crystal	system	method	remark	result
Sn-substituted Pbca Hf₀.₅Zr₀.₅O₂ (antipolar orthorhombic), Sn/(all cations) = 6.25%	zero pressure, one Hf₁₅Zr₁₅Sn₂O₆₄ SQS	HSE06 on r2SCAN+rVV10 geometries	not checked against measurements	energy of the highest filled state with respect to the polar Pca2_1 phase's, with the anions as the alignment reference -0.12 eV; lowest unoccupied level relative to that of the polar Pca21 phase, aligned at the anions -0.07 eV
H₃PO₄-induced splitting of the Si–N bond in a water-solvated silicon nitride cluster (Si(NH₂)₂F-N(SiH₃)₂)	3 additional explicit water molecules, 1 M etchant, associative mechanism	r2SCAN-D4/SMD//B3LYP-D4	this method missed its lab check	Gibbs free energy of the reactant complex relative to the separated reactants at 25 °C 5.6 kJ mol⁻¹; ΔG of TS1 for Si-O bond formation at 25 °C with respect to the separate reactants 19.9 kJ mol⁻¹; Gibbs free energy of the first intermediate (adduct) relative to the separated reactants at 25 °C -19.2 kJ mol⁻¹; relative Gibbs energy of TS2 (2 H transfers, 25 °C, separated reactants = 0) -12.2 kJ mol⁻¹; ΔG of the second intermediate vs. separated reactants (adduct, 25 °C) -46.9 kJ mol⁻¹; Gibbs energy of the third activated complex (Si-O bond forming) minus the summed Gibbs energies of the individual reactants at 25 °C -40.8 kJ mol⁻¹
gaseous GeH3(vinyl)	-	PBE0-D3(BJ)	-	dipole moment μ 0.58 D; E_HOMO -7.93 eV; calculated HOMO–LUMO gap 7.56 eV; zero-point vibrational energy 171.3 kJ mol⁻¹; S⦵(298 K) 299 J/(mol K); harmonic wavenumber of the strongest infrared band 2140 1/cm
amorphous InGaZnO_x (In/Ga/Zn molar ratio 1/2/1)	O atom (bonded to 1 In, 2 Ga and 1 Zn; 2.62 Å from the defect) at an O vacancy holding two H (charge +2; as one H on metal and a hydroxyl; the missing O was bonded to 2 In, 1 Ga and 1 Zn; nearest metals Zn at 2.0 Å, Ga at 2.1 Å, In at 2.5 Å, In at 2.9 Å and Ga at 3.2 Å)	r2SCAN	not checked against measurements; a learned potential made the glass; without the cell's charged background, about 0.2 eV higher per unit of positive charge; with the core hole its sign may differ	initial-state O 1s core-level binding energy shift relative to the O average in the defect-free film 0.50 eV; initial-state O 1s core-level binding energy shift relative to the same atom in the defect-free structure -0.14 eV